Mo2Ta2CN3 [P3m1] / DFT (PBE) / cell volume per atom: 10.7 Å³/atom
tetragonal Ge$_{3}$Si$_{2}$C [No. 119] / DFT (PBE) / cell volume per atom: 18.6 Å³/atom
orthorhombic ordered Sn$_{0.5}$Si$_{0.5}$O$_{2}$ [No. 65], uniaxial strain ε = -0.8% along [100] / PBE+D3 / cell volume per atom: 10.2 Å³/atom
tetragonal Hf$_{2}$Ni$_{2}$Sn intermetallic [No. 136] / DFT (PBE) / cell volume per atom: 16.9 Å³/atom